First-principles data

PBE predicts that AgSe3 (space group Im-3m, no. 229) has a heat of formation of 0.04 eV/atom.
r²SCAN gives ZrWC (space group P3m1, no. 156) (under biaxial strain of -1.5% in the (11-20) plane) a perpendicular strain ε_⊥ along the (11-20) normal of 1.136 %.